Compound; Symmetry; Case; Method; Remark; Result
reaction HfCp2Cl2(g) + 15/8 SiH3Cl(g) → HfSi(s) + 13/8 CpH(g) + 7/8 SiCl2(g) + 15/16 C2H4(g) + 17/8 HCl(g); -; -; r2SCAN+rVV10//rev-vdW-DF2; this method missed its lab check, putting depositions too far uphill; "reaction energy (electronic) 5.24 eV; ΔG_rxn (200 °C, each gas at 1 bar) 3.33 eV; ΔG_rxn (300 °C, each gas at 1 bar) 2.93 eV; ΔG_rxn (400 °C, each gas at 1 bar) 2.53 eV"
hydroxylated α-Al2O3(0001) surface with 15.3 bridging OH groups per nm²; -; "band of the scissor of CH2 bonded to two C (mixed with the antisymmetric deformation of CH3 bonded to C; one mode per cell) at the reacting site after the step O-H* + Si(nPr)Cl3 → O-Si(nPr)Cl2* + HCl, 1.4 nm² cell"; r2SCAN+rVV10; "not checked against measurements; the product may have lower forms"; infrared band strength per cell for out-of-plane polarisation 0.0 km/mol
atomic N adsorbed on α-cristobalite SiO2(101) with 4.9 Cl per nm²; -; coverage 0.61 per nm²; r2SCAN+rVV10; "not checked against measurements; at best metastable, as a reacted form is lower in r2SCAN+rVV10"; "E_slab+ads − E_slab − E_ads,free -0.12 eV; adsorption energy referenced to half a gas-phase N2 molecule 4.68 eV"
monoclinic HfO2; -; Au_Hf center, charge -3, Au relaxed off the site, like an interstitial beside a vacancy, no free-carrier scattering, 1e20 defects/cm³, averaged over directions; HSE06 (partly with r2SCAN force constants) + T-matrix and Boltzmann transport; "the same calculation in r2SCAN missed its lab check on dopants that give free carriers; the defect's scattering is probably a little low; the host's anharmonic force constants fit less well than usual"; "decrease in the lattice contribution to the thermal conductivity at 300 K 37 %; extra thermal resistivity at T = 300 K 45 m K/kW"
GaN (gallium nitride); -; Al_Ga–N_i center, charge +3; r2SCAN; such values missed their lab check, which had only other elements; "Ga 2p binding-energy shift from the defect-free crystal in the initial-state approximation (average of 3 atoms 3.2 Å from the defect center) 0.97 eV; Ga 2p binding-energy shift from the defect-free crystal in the initial-state approximation (average of 3 atoms 3.4 Å from the defect center) 1.14 eV; Ga 2p binding-energy shift from the defect-free crystal in the initial-state approximation (average of 3 atoms 3.5 Å from the defect center) 1.98 eV"
4H-SiC; P63mc; As on Si's site next to vanadium (V, which isn't a vacancy) on Si's site, 4H polytype, charge +1, spin 1/2, on the hexagonal site of Si and the quasi-cubic site of Si, about Cs symmetry, nucleus: Si with 4 C at 1.87 to 1.90 Å, 3.04 Å from the atom with the most spin; DD-PBE0 on HSE06 geometries; the isotropic part lacks core polarization; "²⁹Si a_iso -42.6 MHz; axial spin-dipolar term b of the ²⁹Si A-tensor (A∥ = a_iso + 2b) -2.56 MHz"
Si(001)-2×1 with all other surface sites capped by Cl; -; "band of the bend of SiH bonded to two Cl and Si (the higher in wavenumber of 2 such; one mode per cell) at the reacting site after the step SiHCl3(g) → SiHCl2* + Cl* (at the two atoms of one dimer (bare Si and bare Si)), 2.4 nm² cell"; PBEsol; "not checked against measurements; the product may have lower forms"; infrared band strength per cell for out-of-plane polarisation 2.5 km/mol
β-Si3N4(10-10) with 4.5 NH2 and 4.5 NH per nm²; -; "C atom (bonded to 3 H and Al; C-Al 1.98 Å) of intact adsorbed AlMe3, coverage 0.76 per nm²"; HSE06 ΔSCF on r2SCAN+rVV10 geometries; its lab check passed, but had no case like this; C 1s binding energy (referenced to the vacuum level of the adsorbate-free surface, calibrated to one measured line) 287.32 eV
Ru; Fm-3m, #225; under a constant hydrostatic tension of 2 GPa, in shear on (111) along [11-2], other stresses relaxed, stress and strain counted from the hydrostatic state; r2SCAN; -; "Cauchy shear stress at 1.4% shear strain 2.08 GPa; Cauchy shear stress at 3.5% shear strain 5.09 GPa; Cauchy shear stress at 7% shear strain 10.3 GPa"
reaction Mo(CH2CHCH2)Cp(CO)2* + O* → Mo(cyclo[CCHCHCHCH])(CH2CHCH2)(CO)2* + OH* on Mo(111); -; -; harmonic transition-state theory on r2SCAN+rVV10//rev-vdW-DF2; the same calculation in rev-vdW-DF2 missed its lab check on barriers; "log10(k_f/s⁻¹) at 200 °C, per site at unit coverages 6.3; log10(k_f/s⁻¹) at 300 °C, per site at unit coverages 7.5; log10(k_f/s⁻¹) at 400 °C, per site at unit coverages 8.3; log10 of the site-normalized backward rate constant in s⁻¹ at unit coverages, 300 °C 10.9"
hydroxylated monoclinic ZrO2(001), with 7.5 bridging OH per nm²; -; band of the antisymmetric C-H stretch of CH3 bonded to Si (6 modes per cell) at the reacting site after the step O-H* + SiMe3(NMe2) → O-SiMe3* + HNMe2, 1.1 nm² cell; rev-vdW-DF2; "not checked against measurements; the product may have lower forms"; infrared band strength per cell for out-of-plane polarisation 21 km/mol
Al at an Ti site in a-Ti35Al15N50; -; mean over sites; RPBE on r2SCAN geometries; "not checked against measurements; a learned potential made the glass; sites were chosen for an easy hop of the host's atom"; "E_b(solute–V_Ti), neighbouring pair, positive for attraction -0.05 eV; activation energy offset from titanium self-diffusion by vacancy hopping (migration energy difference minus vacancy binding energy) -0.26 eV"